Task: estimate the HSEsol result for InSb3Se6 [P21/m].
Answer: theoretical E$_g$ 0.79 eV

Task: estimate the GGA-PBEsol result for Mo$_2$W$_2$Ta$_3$ (100) [P-1] (8.1 Å film).
Answer: surface energy 3.37 J m-2